DFT results

crystal, system, theory, remark, IR intensity per cell with the field normal to the surface [km/mol]
α-cristobalite SiO2(101) with 4.9 single silanols per nm², "band of the O-H stretch of weakly hydrogen-bonded OH bonded to Si (3 modes per cell) at the reacting site after the step O-SiMe3* + SiCl4 → O-SiCl3* + SiMe3Cl (earlier: SiMe3(NMe2) binds at O-H and loses NMe2 as HNMe2), 1.6 nm² cell", r²SCAN+rVV10, not checked against measurements; the product may have lower forms, 85
(0001) surface of β-Si₃N₄ bearing 6.0 OH and 6.0 NH per square nanometer, "band of the Si-O stretch of OH bonded to Si (the higher in wavenumber of 2 such; one mode per cell), 1.5 nm² surface cell", r²SCAN+rVV10, not checked against measurements, 320